{"formula": "diamond cubic Si", "sg": "Fd-3m", "case": "Sn on Si's site next to a vacancy of Si, charge -1, spin 1/2, about C2h symmetry, nucleus: Si with 3 Si at 2.34 to 2.40 Å and 1 Sn at 2.84 Å, with the most spin, mean of 4 alike", "xc": "DFT-HSE06", "remark": "sensitive to the k-mesh; the isotropic part lacks core polarization", "smallest-magnitude principal value of the ²⁹Si hyperfine tensor [MHz]": -129, "²⁹Si hyperfine parameter A_2 (principal values ordered by magnitude) [MHz]": -130, "²⁹Si A-tensor eigenvalue of greatest magnitude [MHz]": -188}
{"formula": "3C-silicon carbide", "case": "N interstitial (N_i), 3C polytype, charge +2, spin 1/2, about C2v symmetry, nucleus: Si with 4 C at 1.86 to 1.89 Å, 4.38 Å from the atom with the most spin, mean of 4 alike", "xc": "DFT-HSE06", "remark": "the isotropic part lacks core polarization", "smallest-magnitude principal value of the ²⁹Si hyperfine tensor [MHz]": -3.91, "²⁹Si hyperfine parameter A_2 (principal values ordered by magnitude) [MHz]": -3.96, "²⁹Si A-tensor eigenvalue of greatest magnitude [MHz]": -7.08}
{"formula": "alpha-quartz silica", "case": "Si-site Mg (Mg_Si), charge -1, spin 1/2, about C1 symmetry, nucleus: Si with 4 O at 1.56 to 1.64 Å, 3.65 Å from the atom with the most spin", "xc": "DFT-HSE06", "remark": "HSE06, which gave the structure, may spread the hole too far; the isotropic part lacks core polarization", "smallest-magnitude principal value of the ²⁹Si hyperfine tensor [MHz]": 0.35, "²⁹Si hyperfine parameter A_2 (principal values ordered by magnitude) [MHz]": 1.10, "²⁹Si A-tensor eigenvalue of greatest magnitude [MHz]": 1.15}
{"formula": "beta-silicon nitride", "case": "Si-site P (P_Si), charge 0, spin 1/2, about C1 symmetry, nucleus: Si with 4 N at 1.72 to 1.74 Å, 3.13 Å from the atom with the most spin", "xc": "DFT-HSE06", "remark": "this charge is never the stable one; the isotropic part lacks core polarization", "smallest-magnitude principal value of the ²⁹Si hyperfine tensor [MHz]": -89.7, "²⁹Si hyperfine parameter A_2 (principal values ordered by magnitude) [MHz]": -90.1, "²⁹Si A-tensor eigenvalue of greatest magnitude [MHz]": -106}